Compound & Case & Method & Remark & Result \\
\hline
2H-MoSe$_2$ (space group P63/mmc) with O replacing 1% of the Se atoms (3.2×10²⁰ cm⁻³) & bulk layered crystal, periodic array of neutral dopants, at the undoped r2SCAN+rVV10 lattice, no spin-orbit coupling & LAK on r2SCAN+rVV10 geometries & not checked against measurements & energy of the conduction valley at 0.25 of the way from K to H relative to the band edge in the undoped host 0.172 eV; change on doping of the conduction-band valley energy at 0.25 from K to H relative to E$_C$ -0.039 eV; K valley depth below the valence band maximum (undoped host) 0.313 eV; variation with doping of the valence-band valley depth at K below the VB maximum 0.031 eV \\
2H-WS2 (P63/mmc) with Mn on 4.17% of the W sites (7.7×10²⁰ cm⁻³) & bulk layered crystal, periodic array of neutral dopants, at the undoped r2SCAN+rVV10 lattice, site symmetry mm2, no spin-orbit coupling & TASK on r2SCAN+rVV10 geometries & not checked against measurements; another form is close in energy, and other methods may prefer it & energy of the conduction valley at 0.25 of the way from K to H relative to the band edge in the undoped host 0.023 eV; change on doping of the conduction-band valley energy at 0.25 from K to H relative to E$_C$ -0.066 eV \\
2H-WS$_2$ (space group P63/mmc) with Sn replacing 4.17% of the W atoms (7.7×10²⁰ cm⁻³) & bulk layered crystal, periodic array of neutral dopants, at the undoped r2SCAN+rVV10 lattice, no spin-orbit coupling & TASK on r2SCAN+rVV10 geometries & not checked against measurements; its carriers are neither clearly free nor bound & energy of the conduction valley at 0.25 of the way from K to H relative to the band edge in the undoped host 0.022 eV; change on doping of the conduction-band valley energy at 0.25 from K to H relative to E$_C$ -0.022 eV \\